crystal & symmetry & case & method & remark & result \\
\hline
free-standing α-PbO$_2$-type (Pbcn) TiO$_2$(001) slab with 2 cation layers & - & clean slab, indexed to a 4.5 × 5.5 × 4.9 Å bulk cell & r2SCAN+rVV10 & not checked against measurements; the film left that phase as it relaxed, and what it became depends on the search & excess stress per face along the cell's 4.54 Å edge (positive if tensile) -0.24 N/m; excess stress per face perpendicular to the cell's 4.54 Å edge (positive if tensile) 0.42 N/m; magnitude of the shear excess stress per face along the cell's 4.54 Å edge 0.00 N/m \\
β-Si$_3$N$_4$ & P6$_3$/m & C$_{N}$ center, N site in a shell of 3 Si, mean radius 1.74 Å, charge states 0 and -1 with net moments of 1 μB and 0 μB respectively, the 0 state being metastable & hybrid DFT (HSE06) & from an extrapolated curve; such barriers missed their lab check, and real ones can be far lower & classical capture barrier from the configuration-coordinate curves (hole capture at charge -1) 0.53 eV \\
the reaction Ru(EtCp)(dmpd)* → Ru(EtCp)* + dmpd* on Ru(10-15) precovered with 11.8 H per nm² & - & 1.69 nm² cell, dmpd: 2,4-dimethylpentadienyl & harmonic transition-state theory on r2SCAN+rVV10//rev-vdW-DF2 & the same calculation in rev-vdW-DF2 missed its lab check on clean surfaces' barriers; may be too fast, as any rise to the separated fragments isn't counted & log10 of the forward rate constant in s⁻¹ (200 °C) 8.6; log10 of the forward rate constant in s⁻¹ (300 °C) 9.4; log10 of the forward rate constant in s⁻¹ (400 °C) 10.0; log10 of the reaction probability per collision from the gas (300 °C, if the layer doesn't block it) 0.0 \\
a-Al$_2$O$_3$ with a surface OH coverage of 7.2 per nm² & - & reaction O-[C3H9Si]* + MoF6 → O-MoF5* + [C3H9Si]F at a full inhibitor layer of (dimethylamino)trimethylsilane (bound by SiMe3(NMe2) + H* → SiC3H9* + C2H7N; 2.7 per nm²), 1.11 nm² supercell & HSE06-D3(BJ)//r2SCAN+rVV10 & not checked against measurements; one patch of a glass that a learned potential made; the slab has a lower form & transition-state energy (relative to the separated reactants) 0.72 eV; activation barrier (from the adsorbed state) 1.22 eV; reaction energy (from the separated reactants to the adsorbed products) -1.21 eV; reaction energy (from the separated reactants to the separated products) -1.25 eV \\